We ran HSE06 hybrid DFT on AgZr2Sn (space group I4/mmm, No. 139) and found that its softest optical mode frequency at q = 0 (negative if unstable) is 105.9 cm^-1.
We ran DFT (PBEsol) on CuHg2AlTe4 (space group I-4, No. 82) (remark: doubtful) and found that its lattice thermal conductivity (κxx + κyy + κzz)/3 at 300 K is 1.798 W/mK, its c-axis phonon thermal conductivity κph at T = 300 K is 1.739 W/mK and its mean κ_lat of the monoisotopic crystal at T = 300 K is 1.803 W/mK.
We ran HSE06 hybrid DFT on LaSc3N4 (space group P-43m, No. 215) and found that its computed energy band gap is 3.19 eV.
When Ba2SiGe (space group Amm2, No. 38) is calculated with v2-sregTM, the density of states N(E) averaged over approximately EF ± 0.2 eV is 0.328 states/eV per atom.